Computed values

compound & symmetry & system & method & remark & net magnetic moment μ [μ_B/atom] \\
\hline
FePtPdNi (100) & I$\bar{4}$m2 & t$_{film}$ = 3.8 Å & DFT-HSE06 & - & 1.34 \\
CoPdNi2 & I-4m2 & (100) surface, 3.6 Å film & DFT-HSE06 & doubtful: the cells may be in different spin or electronic states, so their differences needn't come from the stated change & 1.14 \\
Cr2PdTe6 & P-31m & - & vdW-DF-C09 & - & 0.57 \\
NaNiO6I & P312 & (11-20) surface, 9.9 Å film & r2SCAN+rVV10 & - & 0.11 \\